Calculations on Ti5Zn4Al (110) in P4/mmm, No. 123 (7.9 Å thick) with r2SCAN yield a magnetization M of 0.6 Bohr magnetons per atom.
With HSE06, we obtain for ScPdCuSn (110) in F-43m, No. 216 (6.8 Å thick) a density of states within about 0.2 eV of the Fermi energy of 0.536 states/eV per atom.
With LDA, we obtain for HfTa2Ge2 in P4/mbm a density of states within about 0.2 eV of the Fermi energy of 0.274 states/eV per atom.
Calculations on bromine monochloride in Cmcm, No. 63 with TASK yield a directional harmonic mean hole mass ⟨1/mh*⟩⁻¹ of 1.654 m₀.
With r2SCAN, we obtain for a Nb_Ti center in TiFe3C in Pm-3m, No. 221 (1 in every 8 substituted) a density of states within about 0.4 eV of the Fermi energy of 0.546 states/eV per atom.
Calculations on a Na_Se center in β-gallium selenide (1 in every 16 substituted) with rVV10 (remark: doubtful: the moment doesn't fit the electron count, so bands are partly filled on this k-mesh) yield a M_tot per cell of 0.778 μ_B and a maximum atom-resolved spin moment of 0.064 μ_B.
With WC, we obtain for GaAlS2Se (010) in Cm, No. 8 (5.6 Å thick) (remark: doubtful: the cells may differ in a second way, such as a distortion that only some of them made, so their differences needn't come from the stated change) a CBM depth below vacuum of 3.8 eV.
Calculations on InGa2As3 in C2221, No. 20 with mTASK yield a theoretical largest energy gap near the Fermi level of 1.083 eV and a theoretical energy of the lowest unoccupied state relative to the highest occupied state of 1.083 eV.
With r2SCAN, we obtain for Pd substituting for Au in Mg2AuAg in Fm-3m (1 in 16) (remark: doubtful) a density of states within about 0.4 eV of the Fermi energy of 0.253 states/eV per atom.
Calculations on ordered Mg0.2Cd0.8S (100) in I-4m2, No. 119 (8.2 Å thick) with mBEEF yield an ionization potential of 6.5 eV.
With OFR2, we obtain for barium cuprate (10-10) in P3121, No. 152 (16.3 Å thick) a theoretical band gap Eg of 0.0 eV.
Calculations on PdAu2Sn4 (010) in C2/m, No. 12 (10.4 Å thick) with PBEsol yield a surface energy γ of 0.9 J/m2.
With DD-RSH-CAM, we obtain for In2Ga5P6As in P1, No. 1 a theoretical largest energy gap near the Fermi level of 1.936 eV and a theoretical energy of the lowest unoccupied state relative to the highest occupied state of 1.936 eV.
With rVV10, we obtain for Pt substituting for In (6-fold site) in In3Se4 in R-3m (1 in 12) a ΔE_sub of 0.4 eV.
With r2SCAN, we obtain for a neutral P-on-Ga antisite (site 6 of 8) in Ga4PAs3 in P3m1 (48-atom cell, from the pure elements) a defect formation energy of 2.8 eV.
Calculations on MgZn4S4Se (100) in Imm2, No. 44 (3.9 Å thick) with BEEF-vdW yield a CBM depth below vacuum of 3.6 eV.